Within HISS, interstitial H in amorphous In-Ga-Zn oxide (In:Ga:Zn = 3:1:1) (remark: a learned potential made the glass; leaves out levels buried in the valence band) is found to have a standard deviation over sites of the filled Kohn-Sham level of H (charge -1) of 0.20 eV.